Q: What does PBEsol give for SnPdScLi (F-43m)?
A: The reciprocal of the direction-averaged inverse hole effective mass is 0.357 mₑ, the VRH shear modulus G is 56.93 GPa, the VRH-averaged elastic modulus E is 143.9 GPa, the C11 is 143.0 GPa and the C12 is 81.19 GPa.